First-principles data

Ti segregated at the Σ7 (321)[-111] symmetric tilt grain boundary in fcc Cu, substituting for Cu 3.4 Å from the boundary plane, one solute atom per 0.96 nm²
functional: r²SCAN
remark: this method missed its lab check
segregation energy from a substitutional site in bulk Cu (negative if bound): -0.21 eV